hexagonal PdTe, phosphorus dopant on a tellurium site ($\mathrm{P_{Te}}$), 1 of 16 replaced by r²SCAN => lattice constant a 4.146 Å, lattice constant c 5.751 Å, mean distance from the doped site to its 6 nearest neighbours 2.503 Å, change in volume per atom -1.489 %
Hg$_{5}$MgSeTe$_{5}$ in P1, triclinic, neutral mercury monovacancy ($\mathrm{V_{Hg}}$) (site 1 of 5), 36-atom supercell, referenced to the pure elements by r²SCAN => formation energy 1.7 eV
Al$_{4}$Ga$_{2}$Sr in Pmm2, orthorhombic by r²SCAN => formation energy -0.2 eV per atom
Al$_{2}$LaMgPt$_{4}$ in R$\bar{3}$m, rhombohedral, gallium dopant on an aluminum site ($\mathrm{Ga_{Al}}$), 1 of 8 replaced by HSE => substitution energy 0.6 eV
AsCoNb$_{4}$ in P4/mcc, tetragonal by vdW-DF-cx => density of states within about 0.4 eV of the Fermi level 0.846 states/eV per atom
Cu$_{2}$NbNi$_{2}$Pt in Imm2, orthorhombic by LDA => density of states within about 0.4 eV of the Fermi level 0.611 states/eV per atom
Ni$_{3}$PtSi$_{4}$Zr$_{2}$ in P$\bar{4}$m2, tetragonal, neutral zirconium-on-nickel antisite defect ($\mathrm{Zr_{Ni}}$) (5-fold site), 40-atom supercell by HSE => density of states within about 0.4 eV of the Fermi level 0.381 states/eV per atom
orthorhombic LaTiO3 in Pnma, Ag substituting for Ti, 1 in 8 by r²SCAN+SOC (remark: doubtful: it includes the strain energy of another functional's geometry) => substitution energy 4.3 eV
CoIr$_{6}$Ru$_{5}$ in Immm, orthorhombic by r²SCAN => lattice constant a 3.792 Å, lattice constant b 7.606 Å, lattice constant c 11.39 Å, density 17.36 g/cm³, mean distance to the nearest neighbour 2.668 Å, shortest distance between two atoms 2.656 Å
Fe$_{3}$O$_{4}$ in I4$_{1}$/amd, tetragonal, arsenic dopant on an oxygen site ($\mathrm{As_{O}}$), 1 of 16 replaced by HISS => largest spin moment on one atom 4.225 μB
HgTi in P4/mmm, tetragonal by r²SCAN => density of states within about 0.2 eV of the Fermi level 0.620 states/eV per atom, mean Fermi velocity 4.945 10⁵ m/s, spin polarisation near the Fermi level 27.50 %, largest spin moment on one atom 1.028 μB
HI$_{2}$K in I4/mcm, tetragonal by LDA => volume 31 Å³ per atom
Hf$_{2}$Pt$_{3}$ in I4/mmm, tetragonal by r²SCAN => calculated band gap 0.0 eV
As$_{12}$Ga$_{13}$Pb$_{2}$Sb$_{3}$ in Cm, monoclinic, two solute atoms near each other by LDA (remark: doubtful: it includes the strain energy of another functional's geometry) => interaction energy of the pair (negative for attraction) -0.033 eV
Ba$_{6}$RhSb$_{2}$ in P31m, trigonal, neutral interstitial nitrogen ($\mathrm{N_{i}}$), 27-atom supercell by SOGGA => density of states within about 0.4 eV of the Fermi level 0.764 states/eV per atom
BaSrMgAs2 in Cmc21, (100) surface, 9.0 Å film by HSE => ionization energy 3.7 eV
Cu2SnSSe2 in Cmc21, (110) surface, 17.6 Å film by HSE => calculated smallest direct gap 0.874 eV
CoNi$_{4}$Pt$_{4}$ in I4/mmm, tetragonal by GGA-PBEsol => elastic constant C13 195.1 GPa, elastic constant C33 315.6 GPa, elastic constant C44 127.5 GPa, largest spin moment on one atom 1.821 μB, Poisson's ratio (Hill average) 0.326, longitudinal speed of sound in a polycrystal 4.870 km/s
Hf$_{3}$N$_{4}$V in R$\bar{3}$m, rhombohedral by r²SCAN+D3(BJ) => density of states within about 0.4 eV of the Fermi level 0.409 states/eV per atom
CrNa$_{2}$O$_{4}$ in I$\bar{4}$2m, tetragonal by HSE => calculated band gap 4.6 eV
Co$_{6}$Fe$_{6}$NiPt in Amm2, orthorhombic by SevenNet-0 (machine-learned potential) => volume 11 Å³ per atom
CdHg$_{3}$Se$_{2}$Te$_{2}$ in R3m, rhombohedral by GGA-PBEsol => formation energy -0.2 eV per atom
Al$_{9}$Ca$_{2}$Y in R$\bar{3}$m, rhombohedral, neutral calcium-on-aluminum antisite defect ($\mathrm{Ca_{Al}}$) (site 2 of 3), 48-atom supercell by MS0 => density of states within about 0.4 eV of the Fermi level 0.385 states/eV per atom
Ga$_{8}$SSe$_{4}$Te$_{3}$ in P1, triclinic, bismuth dopant on a tellurium site ($\mathrm{Bi_{Te}}$) (site 1 of 3), 1 of 6 replaced by rVV10 => lattice constant a 3.906 Å, lattice constant b 6.904 Å, lattice constant c 16.82 Å, mean distance from the doped site to its 3 nearest neighbours 2.774 Å, change in volume per atom -0.063 %
AlPd$_{2}$ScSr(100) surface in I$\bar{4}$m2, tetragonal, film 4.3 angstroms in thickness by r²SCAN => work function 3.0 eV
AlLaZn in P4/nmm, tetragonal by r²SCAN => lattice constant a 4.351 Å, lattice constant c 7.461 Å
SrSbO2Cl in Cmcm, (100) surface, 8.5 Å film by GGA-PBEsol => electron affinity 4.1 eV
O2 Te1 U2(101) slab in I4/mmm, 7.4 Å slab by vdW-DF2 => magnetic moment 1.2 μB per atom
P$_{3}$W$_{2}$ in C2/m, monoclinic by HSE12s => calculated band gap 0.0 eV
Y6FeIn2 in P-62m, Al substituting for In, 1 in 6 by HSE => density of states within about 0.4 eV of the Fermi level 0.648 states/eV per atom, spin polarisation near the Fermi level 16.65 %, net spin moment of the cell 3.033 μB, largest spin moment on one atom 2.939 μB
Ac$_{4}$BrCl$_{3}$O$_{4}$ in I4mm, tetragonal by GGA-PBEsol => volume 21 Å³ per atom
BaGaAlTe4 in P4/nbm by GGA-PBEsol => electron effective mass 0.24 electron masses